Simulation summary

Formula & Space group & Functional & Free-carrier plasma frequency [eV] & Fermi-surface rms average of v$_F$ [×10⁵ m/s] & Bulk resistivity × electron mean free path [×10⁻¹⁶ Ω m²] & Lowest Drude plasma frequency [eV] & Maximum plasma frequency [eV] & Resistivity–mean free path product along the best axis [×10⁻¹⁶ Ω m²] \\
\hline
Nb2V3Ir & P63/mmc & r²SCAN & 3.00 & 2.39 & 14.4 & 2.38 & 3.96 & 8.79 \\
Hf$_2$TiAuN & P4/mmm & r²SCAN & 3.06 & 3.81 & 23.1 & 3.03 & 3.11 & 19.5 \\